DFT results

[r2SCAN ΔSCF] a-InGaZnO4 at a low density of 5.24 g/cm³, In atom (with a share of the trapped electrons; neighbours O at 2.12, 2.12, 2.16 and 2.50 Å; nearest metal Zn at 2.69 Å; 1.7 Å from the defect) at an O vacancy holding one H (charge -1; as H on metal; the missing O was bonded to 2 In and 2 Zn; nearest metals In at 1.7 Å, Zn at 1.8 Å, In at 2.1 Å, Zn at 2.3 Å and Ga at 3.4 Å) (remark: not checked against measurements; a learned potential made the glass; it may ionize in a larger cell; metals trap two of the electrons, and in HSE06 such forms are almost never as stable as charge +1; without the cell's charged background, about 0.2 eV higher per unit of positive charge): In 3d BE shift vs. mean In BE of the defect-free film = -0.75 eV
[HSE06 ΔSCF on r2SCAN geometries] bixbyite diindium trioxide (Ia-3), Va_O–Ga_In complex, charge +2, on the In site with 6 O at 2.13 to 2.23 Å, atom: In with 5 O at 2.10 to 2.16 Å, 2.4 Å from the defect (remark: such values missed their lab check, which had only other elements): In 3d BE shift referenced to the same crystallographic site in the pristine host = 1.17 eV, In 3d XPS chemical shift vs. the mean of all indium sites in the defect-free crystal = 1.12 eV